DFT results

Calculations on a Si dangling bond (backed by three O) with added F near the interface of SiO2 on Si(001) (3.1 Å into the amorphous SiO2 from interface 1) with r²SCAN (remark: one site in one model; the site was built around H, so may be tight; a lower structure may be missing; not checked against measurements) yield an energy gain on capture of a free F atom (positive if bound) without change of the charge state 0 of 7.13 eV, an energy required to remove F as a free atom with E_F at the top of the Si valence band of 7.13 eV, a binding energy relative to an isolated F atom with the Fermi level at Si midgap (positive = bound) of 7.13 eV and a binding energy referenced to a single F atom in vacuum (n-type limit with E_F at the Si CBM, positive for exothermic binding) of 7.13 eV.
With HISS, we obtain for O vacancy with added F near the amorphous Al₂O₃/amorphous InGaZnO₄ interface (0.6 Å into the amorphous Al2O3 from interface 1) (remark: one site in one model; a lower structure may be missing; not checked against measurements) an energy required to remove the F atom to a free atom, with the Fermi level at the VBM of amorphous InGaZnO₄ of 1.56 eV, a binding energy with respect to atomic F (positive = exothermic binding) at E_F = E_V + E_g/2 of amorphous InGaZnO₄ of 3.34 eV and a F binding energy with E_F at the conduction band edge of a-InGaZnO₄ (free-atom reference, positive = bound) of 5.11 eV.
Calculations on Sn_Ga+F near the a-SiO₂/a-InGaZnO₄ interface (model 2) (6.3 Å into the amorphous InGaZnO4 from interface 1) with HISS (remark: one site in one model; includes a wider rearrangement of the stack; not checked against measurements) yield an energy required to remove the F atom to a free atom, with the Fermi level at the VBM of amorphous InGaZnO₄ of 1.21 eV, a binding energy with respect to atomic F (positive = exothermic binding) at E_F = E_V + E_g/2 of amorphous InGaZnO₄ of 2.98 eV and a F binding energy with E_F at the conduction band edge of a-InGaZnO₄ (free-atom reference, positive = bound) of 4.76 eV.
With HISS, we obtain for O vacancy with added F near the amorphous Al₂O₃/amorphous InGaZn₄O₇ interface (1.0 Å into the amorphous InGaZn4O7 from interface 1) (remark: one site in one model; not checked against measurements) an energy gain on capture of a free F atom (positive if bound) without change of the charge state +1 of 6.44 eV and a F binding energy with E_F at the conduction band edge of a-InGaZn₄O₇ (free-atom reference, positive = bound) of 5.32 eV.
With HSE06, we obtain for a Si dangling bond (backed by three O) with added F near the interface of SiO2 on the polar faces of 4H-SiC (4.6 Å into the amorphous SiO2 from interface 1, the Si face, (0001), of 4H-SiC against SiO2) (remark: one site in one model; the site was built around H, so may be tight; a lower structure may be missing; not checked against measurements) an energy gain on capture of a free F atom (positive if bound) without change of the charge state 0 of 6.89 eV, a binding energy with respect to free atomic fluorine (positive when bound) for E_F at the valence band edge of 4H-SiC of 4.83 eV, an energy released on binding a free F atom with the Fermi level in the middle of the 4H-SiC band gap of 6.40 eV and a fluorine binding energy referenced to the isolated atom in the n-type limit (Fermi energy at the CBM of 4H-SiC, positive if favorable) of 6.87 eV.